LiAg2Cd (P4/mmm, tetragonal) by GGA-PBEsol → bulk modulus K 73 GPa
Ba6PbSnO2 (P4/mmm, tetragonal) by SevenNet-0+D3(BJ) (machine-learned potential) → bulk modulus K 42 GPa
LuZrAu4 (C2/m) by PET-MAD-S 1.6 (machine-learned potential) → bulk modulus K 119 GPa
MgZn4SeTe4 (Imm2) by GGA-PBE → bulk modulus K 43 GPa
MgCdZn2O4 (Pm, monoclinic) by SevenNet-l3i5 (machine-learned potential) → bulk modulus K 114 GPa
HfGeO4 (Cmmm, orthorhombic) by MACE-MPA-0+D3(BJ) (machine-learned potential) → bulk modulus K 202 GPa [experiment: HfGeO4 (I41/a): bulk modulus = 242 GPa]
In2GaAlSb4 (Pmm2, orthorhombic) by GGA-PBEsol → bulk modulus K 44 GPa
Ti2ZnSi (Pmmm, orthorhombic) by GGA-PBEsol → bulk modulus K 140 GPa
InGaAlP3 (P3m1) by PET-OMAD-S (machine-learned potential) → bulk modulus K 74 GPa
Ge2SiP3 (Cm) by SevenNet-l3i5+D3(BJ) (machine-learned potential) → bulk modulus K 27 GPa
AuCuSn2 (P-6m2, hexagonal) by GGA-PBEsol → bulk modulus K 92 GPa
In2CS (P3m1) by GGA-PBEsol → bulk modulus K 75 GPa